compound	symmetry	case	observed	theory	remark	result
orthorhombic FeCoB2	Pmn2_1	(010)-plane biaxial strain: -1.5%	-	DFT-PBEsol	-	density of states within about 0.2 eV of the Fermi level 0.597 states/eV per atom; spin polarisation near the Fermi level -64.46 %; largest spin moment on one atom 1.144 μB; energy relative to the unstrained cell 4.800 meV/atom; mean in-plane stress, positive in tension -6.879 GPa
hexagonal ordered BaTiSe1.5Te1.5	P-6m2	under 2 GPa pressure	-	DFT-PBE	-	density of states within about 0.2 eV of the Fermi level 0.426 states/eV per atom
tetragonal Fe3CoMnNi	P4mm	[001]–[110] shear strain: +3.6%	-	WC	doubtful	density of states within about 0.2 eV of the Fermi level 1.171 states/eV per atom; spin polarisation near the Fermi level 11.25 %; largest spin moment on one atom 2.158 μB
hexagonal Ti3Co3Ge2Si	P-6	-	-	DFT-PBE	-	density of states within about 0.2 eV of the Fermi level 0.776 states/eV per atom
Ni4Hg3Sn3	P2/m	-1.5% biaxial strain in the (001) plane	-	DFT (LDA)	-	density of states within about 0.2 eV of the Fermi level 0.440 states/eV per atom; energy relative to the unstrained cell 3.798 meV/atom; mean in-plane stress, positive in tension -2.348 GPa
TiW	Pm-3m	-	-	PW91	-	density of states within about 0.2 eV of the Fermi level 1.695 states/eV per atom; mean Fermi velocity 4.409 10⁵ m/s
rhombohedral TaNb3VN5	R3m	under 8 GPa pressure	-	DFT-PBEsol	-	density of states within about 0.2 eV of the Fermi level 0.509 states/eV per atom
TaTiS3Te	P3m1	at 0.5 GPa	-	DFT-PBEsol	-	density of states within about 0.2 eV of the Fermi level 0.525 states/eV per atom
orthorhombic WCrO6	Pmm2	-	-	DFT-PBEsol	-	density of states within about 0.2 eV of the Fermi level 0.168 states/eV per atom
tetragonal BaPbNb2O6	P4/mmm	under 10 GPa pressure	-	DFT-r2SCAN	-	density of states within about 0.2 eV of the Fermi level 0.279 states/eV per atom
trigonal VWS3Se	P3m1	-	-	PW91	-	density of states within about 0.2 eV of the Fermi level 0.330 states/eV per atom; spin polarisation near the Fermi level -47.92 %; largest spin moment on one atom 0.721 μB
VWSe2Te2	P3m1	on the lattice of NbWSe2Te2	-	PBE+D3(BJ)	-	density of states within about 0.2 eV of the Fermi level 0.257 states/eV per atom; spin polarisation near the Fermi level -42.80 %; largest spin moment on one atom 0.803 μB
monoclinic Ti3VSi4	Pm	-	-	DFT-PBEsol	-	density of states within about 0.2 eV of the Fermi level 0.537 states/eV per atom
AlB2-type YB2	P6/mmm	-0.75% uniaxial strain along [1-100]	-	DFT (LDA)	-	density of states within about 0.2 eV of the Fermi level 0.332 states/eV per atom; mean Fermi velocity 6.008 10⁵ m/s; energy relative to the unstrained cell 0.812 meV/atom; uniaxial stress, positive in tension -2.718 GPa
cubic MgLiBi	F-43m	-	-	PBEsol+SOC	-	density of states within about 0.2 eV of the Fermi level 0.250 states/eV per atom; shear modulus (Hill average) 15.72 GPa; Young's modulus (Hill average) 40.80 GPa; elastic constant C11 46.47 GPa; elastic constant C12 27.22 GPa; elastic constant C44 21.84 GPa
hexagonal NbSiC2	P6_3mc	-	-	DFT-PBE	-	density of states within about 0.2 eV of the Fermi level 0.430 states/eV per atom
TiSSe	-	2D sheet	-	DFT-PBE	-	density of states within about 0.2 eV of the Fermi level 0.227 states/eV per atom; mean in-plane Young's modulus of the sheet 62.58 N/m
austenitic Ni2MnGa	-	-1.5% uniaxial strain parallel to [111]	unstrained Ni2MnGa (L2_1, Fm-3m): ordered moment = 2.74 μB (for Mn, extrapolated to 0 K, polarised neutron scattering)	DFT-PBEsol	-	density of states within about 0.2 eV of the Fermi level 0.671 states/eV per atom; mean Fermi velocity 4.226 10⁵ m/s; spin polarisation near the Fermi level -32.23 %; largest spin moment on one atom 3.279 μB; energy relative to the unstrained cell 2.640 meV/atom; uniaxial stress, positive in tension -4.902 GPa
rhombohedral Ag2I3	R-3c	under 2 GPa pressure	-	DFT-PBE	-	density of states within about 0.2 eV of the Fermi level 1.035 states/eV per atom
orthorhombic MoNbSe4	Cmmm	at the lattice parameters of MoVSe4	-	vdW-DF	-	density of states within about 0.2 eV of the Fermi level 0.712 states/eV per atom
trigonal VSnSe4	P-3m1	+1.5% uniaxial strain parallel to [11-20]	-	LDA (VWN)	-	density of states within about 0.2 eV of the Fermi level 0.471 states/eV per atom; spin polarisation near the Fermi level 65.08 %; largest spin moment on one atom 1.196 μB
CrN	P-6m2	+3.38% shear strain between [1-100] and [11-20]	-	DFT (LDA)	-	density of states within about 0.2 eV of the Fermi level 0.636 states/eV per atom; mean Fermi velocity 3.604 10⁵ m/s; energy relative to the unstrained cell 7.898 meV/atom; shear stress 9.742 GPa
orthorhombic IrAl	Pnma	at the lattice parameters of IrSi	-	DFT-PBE	-	density of states within about 0.2 eV of the Fermi level 0.480 states/eV per atom
hexagonal ZrCo3B2	P6/mmm	-	-	DFT-PBEsol	-	density of states within about 0.2 eV of the Fermi level 0.523 states/eV per atom